BN (F-43m, #216), Cr_B center, charge -2, spin 5/2, about Td symmetry, nucleus: B with 4 N at 1.55 to 1.57 Å, 3.61 Å from the atom with the most spin, mean of 6 alike / HSE (remark: in a test radical the isotropic part was over 25% off the all-electron value) / principal ¹¹B hyperfine coupling constant of smallest magnitude: -0.53 MHz / intermediate-magnitude principal value of the ¹¹B hyperfine tensor: -0.66 MHz / principal ¹¹B hyperfine coupling constant with the largest absolute value: 0.86 MHz / core polarisation term of the ¹¹B isotropic HFCC: -0.03 MHz